{"formula": "polar o-phase (Pca21) ZrO2 (001) film with 6 layers of metal ions and vacuum on both sides", "case": "polar axis: c, in-plane lattice: relaxed, areas: as cut, surfaces: bare, face labels: by as-cut polarization", "xc": "r2SCAN+rVV10", "remark": "not checked against measurements; the film left that phase as it relaxed, and what it became depends on the search", "average metal–oxygen bond distance for O bonded to 2 cations at the negatively poled surface [Å]": 1.99, "average Bader charge of O bonded to 2 cations at the negative polar face [e]": -1.24, "average metal–oxygen bond distance for O bonded to 4 cations at the negatively poled surface [Å]": 2.23, "average Bader charge of O bonded to 4 cations at the negative polar face [e]": -1.38}
{"formula": "free-standing (101)-oriented film of polar orthorhombic HfO2 (Pmn21, 2 cation layers thick)", "case": "indexed with a = 3.4 Å, b = 5.1 Å, c = 3.8 Å, no adsorbates, positive and negative faces defined by the polarization of the unrelaxed slab", "xc": "r2SCAN+rVV10", "remark": "not checked against measurements; the film left that phase as it relaxed, and what it became depends on the search", "average metal–oxygen bond distance for O bonded to 2 cations at the negatively poled surface [Å]": 2.00, "average Bader charge of O bonded to 2 cations at the negative polar face [e]": -1.27, "average metal–oxygen bond distance for O bonded to 3 cations at the negatively poled surface [Å]": 2.07, "average Bader charge of O bonded to 3 cations at the negative polar face [e]": -1.31}